DFT results

r2SCAN run on Ti2AlC (titanium aluminum carbide) [P63/mmc, No. 194], Na interstitial migration finished: magnetic moment of Na at the transition state = 0 Bohr magnetons, V_rel (saddle point) = 18.7 Å^3, shortest Na-Al interatomic distance at the saddle point = 2.56 Å, shortest Na-Ti interatomic distance at the saddle point = 2.71 Å